Calculations on an In atom (neighbours O at 2.07, 2.08, 2.08, 2.16 and 2.17 Å; nearest metal Ga at 3.05 Å; 2.6 Å from the defect) at an O vacancy holding one H (charge 0; as H on metal; the missing O was bonded to 3 In and 1 Zn; nearest metals Zn at 1.8 Å, In at 2.2 Å, In at 2.4 Å, In at 2.6 Å and Zn at 3.0 Å) in amorphous-phase InGaZnO4 with HSE06 on r2SCAN geometries (remark: a learned potential made the glass; it may ionize in a larger cell; this form is never the stable one in HSE06) yield a s-orbital spin population in the atom's PAW sphere of 0.006 electrons, a p-orbital spin population in the atom's PAW sphere of 0.003 electrons and a d-orbital spin population in the atom's PAW sphere of 0.001 electrons. Calculations on a Zn atom (neighbours O at 1.89, 1.93, 2.10 and 2.12 Å; nearest metal Zn at 2.89 Å; 2.23 Å from the defect) at an O vacancy holding one H (charge 0; as H on metal; the missing O was bonded to 1 In and 2 Zn; nearest metals Zn at 1.9 Å, In at 2.2 Å, Zn at 2.2 Å, In at 2.8 Å and Zn at 3.1 Å) in amorphous In-Ga-Zn oxide (In:Ga:Zn = 2:1:3) with HSE06 on r2SCAN geometries (remark: a learned potential made the glass; it may ionize in a larger cell; this form is never the stable one in HSE06) yield a s-orbital spin population in the atom's PAW sphere of 0.006 electrons, a p-orbital spin population in the atom's PAW sphere of 0.018 electrons and a d-orbital spin population in the atom's PAW sphere of 0.017 electrons. Calculations on an H atom (neighbours Zn at 1.71 Å (which has 3 O), In at 1.98 Å (4 O); nearest O at 2.72 and 2.80 Å) at an O vacancy holding one H (charge 0; as H on metal; the missing O was bonded to 1 In, 1 Ga and 1 Zn; nearest metals Zn at 1.7 Å, Ga at 2.0 Å, In at 2.6 Å, Ga at 3.1 Å and Ga at 3.3 Å) in a-InGaZnO (In:Ga:Zn = 1:2:1) with HSE06 on r2SCAN geometries (remark: a learned potential made the glass; it may ionize in a larger cell; this form is never the stable one in HSE06) yield a s-orbital spin population in the atom's PAW sphere of 0.020 electrons. Calculations on a Zn atom (neighbours O at 1.90, 1.96 and 2.09 Å; nearest metal Ga at 2.57 Å; 1.41 Å from the defect) at an O vacancy (charge +1; the missing O was bonded to 2 Ga and 1 Zn; nearest metals Zn at 1.4 Å, Ga at 2.1 Å, Ga at 2.5 Å, Ga at 2.7 Å and Ga at 3.3 Å) in amorphous Ga-Zn oxide (Ga:Zn = 1:2) with LAK on r2SCAN geometries (remark: a learned potential made the glass; this form is never the stable one in HSE06) yield a s-orbital spin population in the atom's PAW sphere of 0.024 electrons, a p-orbital spin population in the atom's PAW sphere of 0.035 electrons and a d-orbital spin population in the atom's PAW sphere of 0.031 electrons. With LAK on r2SCAN geometries, we obtain for a Ga atom (neighbours O at 1.82, 1.84, 1.85 and 1.91 Å; nearest metal Ga at 2.89 Å; 3.97 Å from the defect) at an O vacancy holding one H (charge 0; as H on metal; the missing O was bonded to 3 Ga; nearest metals Ga at 1.8 Å, Ga at 2.3 Å, Ga at 2.8 Å, Ga at 3.1 Å and Ga at 3.6 Å) in amorphous-phase Ga2O3 (remark: a learned potential made the glass; this form is never the stable one in HSE06) a s-orbital spin population in the atom's PAW sphere of 0.012 electrons, a p-orbital spin population in the atom's PAW sphere of 0.011 electrons and a d-orbital spin population in the atom's PAW sphere of 0.001 electrons. With LAK on r2SCAN geometries, we obtain for an In atom (neighbours O at 2.07, 2.12 and 2.20 Å; H at 1.91 Å; nearest metal Zn at 2.66 Å; 1.9 Å from the defect) with the most spin in its sphere at an O vacancy holding one H (charge 0; as H on metal; the missing O was bonded to 2 In and 1 Zn; nearest metals Zn at 1.9 Å, In at 1.9 Å, In at 2.9 Å, In at 2.9 Å and Ga at 3.2 Å) in a-InGaZnO (In:Ga:Zn = 4:2:3) (remark: a learned potential made the glass; this form is never the stable one in HSE06) a s-orbital spin population in the atom's PAW sphere of 0.096 electrons, a p-orbital spin population in the atom's PAW sphere of 0.096 electrons and a d-orbital spin population in the atom's PAW sphere of 0.006 electrons. Calculations on an In atom (neighbours O at 2.07, 2.15, 2.17 and 2.28 Å; H at 1.80 Å; nearest metal Ga at 2.95 Å; 1.8 Å from the defect) at an O vacancy holding one H (charge 0; as H on metal; the missing O was bonded to 1 In and 2 Ga; nearest metals Ga at 1.7 Å, In at 1.9 Å, Ga at 2.3 Å, Ga at 3.3 Å and In at 3.4 Å) in non-crystalline In-Ga oxide of metal composition In:Ga = 1:5 with LAK on r2SCAN geometries (remark: a learned potential made the glass; this form is never the stable one in HSE06) yield a s-orbital spin population in the atom's PAW sphere of -0.015 electrons, a p-orbital spin population in the atom's PAW sphere of 0.024 electrons and a d-orbital spin population in the atom's PAW sphere of 0.019 electrons. Calculations on an O atom (neighbours Ga at 1.89 Å (which has 3 O), Zn at 1.99 Å (4 O), Zn at 2.01 Å (4 O), Zn at 2.20 Å (5 O); 3.11 Å from the defect) at an O vacancy (charge +1; the missing O was bonded to 1 In and 2 Ga; nearest metals In at 1.4 Å, Ga at 2.0 Å, Ga at 2.4 Å, In at 3.3 Å and Zn at 3.5 Å) in a-InGaZnO (In:Ga:Zn = 2:3:1) with LAK on r2SCAN geometries (remark: a learned potential made the glass; this form is never the stable one in HSE06) yield a s-orbital spin population in the atom's PAW sphere of 0.005 electrons and a p-orbital spin population in the atom's PAW sphere of 0.060 electrons.